DFT results

With PBEsol+D3, we obtain for Ga₂AlAs₃ [Cm] an average electron effective mass of 0.05 m₀.

Calculations on HgIrF₆ [R3̄] with GGA-PBEsol yield a density of states within about 0.2 eV of the Fermi energy of 0.758 states/eV per atom, a spin polarisation of the electronic states near the Fermi level of -96.66 %, a VRH shear modulus G of 8.17 GPa, an E_Hill of 22.28 GPa, an elastic modulus C11 of 34.02 GPa and an elastic modulus C12 of 18.14 GPa.

Calculations on CrRuCo₄Al₂ [R3̄m] with GGA-PBEsol yield a density of states within about 0.2 eV of the Fermi energy of 0.769 states/eV per atom, a spin polarisation of the electronic states near the Fermi level of 51.08 %, a VRH shear modulus G of 91.59 GPa, an E_Hill of 240.5 GPa, an elastic modulus C11 of 374.2 GPa and an elastic modulus C12 of 146.7 GPa.

In the lab, NbO2 (I41/a) shows a band gap of 0.88 eV. Calculations on distorted-rutile NbO₂ [I4₁/a] with DFT-LDA yield a computed band gap of 0.37 eV.

With rev-vdW-DF2, we obtain for GeBi₂Sb₂Se₇ [P3m1] (remark: doubtful: the gap is so narrow that the bands may be crossed or inverted) a computed band gap of 0.08 eV.

With r2SCAN+D3(BJ), we obtain for Sc5SbTe4 [Immm] (on the lattice of Sc5AsTe4) a density of states within about 0.2 eV of the Fermi energy of 0.600 states/eV per atom.

Calculations on Cu₂CdSiSe₂Te₂ [C2] with SevenNet-0 (machine-learned potential) (remark: without LO-TO splitting) yield a highest-frequency Γ mode without LO–TO splitting of 364 cm⁻¹.

Calculations on Co₂Pd₂SbAs [P4mm] with SevenNet-l3i5 (machine-learned potential) yield an elastic modulus C11 of 184.1 GPa, an elastic modulus C12 of 126.8 GPa, an elastic modulus C13 of 133.2 GPa, an elastic modulus C33 of 237.6 GPa and an elastic modulus C44 of -9.13 GPa.